{"formula": "PtSSe3Sn", "sg": "No. 12", "xc": "rev-vdW-DF2", "electron effective mass m* [m_e]": 0.63}
{"formula": "Ge2Sn", "sg": "No. 12", "xc": "DFT (LDA)", "volume [A^3/atom]": 25.3}